Simulation summary

Q: What does r²SCAN give for a hafnium dopant on a uranium site in cubic USi3 (Pm-3m, #221) (dopant: Hf, 25%)?
A: The density of states within about 0.4 eV of the Fermi level is 0.633 states/eV per atom.

Q: What does LDA give for the (010) facet of lapieite (CuNiSbS3) (3.7 Å thick layer) (remark: doubtful: it includes the strain energy of another functional's geometry)?
A: The surface energy is 0.79 J/m².

Q: What does HSE06 give for Ir4Al3Sn3 (P2/m)?
A: The computed band gap is 0.00 eV.

Q: What does PBEsol give for a tetragonal Pd2Ni(001) slab (I4/mmm, #139) (10.9 Å thick layer)?
A: The mean distance to the nearest neighbour is 2.555 Å, the distance between the film's outermost nuclei is 8.811 Å and the shortest distance between two atoms is 2.546 Å.

Q: What does MS0 give for a sulfur dopant on an oxygen site (site 1 of 6) in monoclinic CoI2O6 (P21, #4) (1 out of 24)?
A: The net spin moment of the cell is 12 μB and the largest spin moment on one atom is 2.706 μB.

Task: estimate the PBEsol result for tetragonal Sc2Rh4Zn2B (I4/mmm, #139).
Answer: bulk modulus 172 GPa

Q: What does PBEsol give for a neutral lanthanum monovacancy (next to 4 Ge, 4 La, 8 Ni and 6 P) in tetragonal La2Ni4GeP3 (P4mm, #99) (simulation box of 30 atoms)?
A: The density of states within about 0.4 eV of the Fermi level is 0.601 states/eV per atom.

Q: What does PBEsol give for a neutral silver monovacancy (site 1 of 2) in trigonal Ba2Ag (P31m, #157) (simulation box of 27 atoms)?
A: The mean outward shift of the defect site's first shell of neighbours is 0.007 Å and the largest shift of a host atom is 0.181 Å.